Computed values

Li2Ba2PBi (P-6m2) / DFT-PBEsol / elastic constant C13: 21.53 GPa / elastic constant C33: 50.57 GPa / elastic constant C44: 28.22 GPa / Poisson's ratio (Hill average): 0.212 / longitudinal speed of sound in a polycrystal: 3.647 km/s / transverse speed of sound in a polycrystal: 2.205 km/s
Hf₃IrPdIn₃ (P6̄) / PET-OMat-S (machine-learned potential) / volume: 20 Å³ per atom